SevenNet-0+D3(BJ) (machine-learned potential) gives a neutral O vacancy (site 5 of 6) in MgZnO2 (P3m1) (48-atom cell, from the pure elements) a formation enthalpy of 6.1 eV. PBE+D3(BJ) gives a free-standing 2D crystal of WSeTe (Pnma, #62) (2 layers) an E_vac − E_VBM of 4.7 eV. EAM (force field) gives CoCu(100) surface (C2/m, #12) (4.0 Å film) a surface formation energy of 1.7 J m⁻². PBE predicts that v_Au (q = 0) (next to 10 Au and 2 Sn) in ζ′-Au5Sn (24-atom cell, Sn-rich) (remark: doubtful: it includes the strain energy of another functional's geometry) has a formation enthalpy of 0.4 eV.